Simulation summary

| compound | symmetry | case | theory | remark | result |
|---|---|---|---|---|---|
| amorphous InGaZnO4 with 6.9 OH per nm² | - | reaction O-SiH2(NEt2)* + H2O → O-SiH2(OH)* + HNEt2 (co-reactant's ligand exchange; following O-H* + SiH2(NEt2)2 → O-SiH2(NEt2)* + HNEt2; the grafted Si is bonded to one O of the surface), 1.16 nm² cell | transition-state theory on RPBE//r2SCAN+rVV10 | r2SCAN+rVV10 missed its lab check on barriers; a lower path may exist; one patch of a glass that a learned potential made | lg(r/s⁻¹) per free surface site, gas → TS, 1 Torr, 100 °C -6.1; lg(r/s⁻¹) per free surface site, gas → TS, 1 Torr, 200 °C -4.6; lg(r/s⁻¹) per free surface site, gas → TS, 1 Torr, 300 °C -3.6; lg(r/s⁻¹) per free surface site, gas → TS, 1 Torr, 400 °C -2.9; log10 of the rate coefficient in s⁻¹ for crossing the barrier out of the adsorbed state at 100 °C 1.3; log10 of the rate coefficient in s⁻¹ for crossing the barrier out of the adsorbed state at 200 °C 3.5 |
| Sc2Ir5SiB2 | P4/mbm | r²SCAN geometry | PBEsol | - | ⟨v_F⟩ 4.99 ×10⁵ m/s |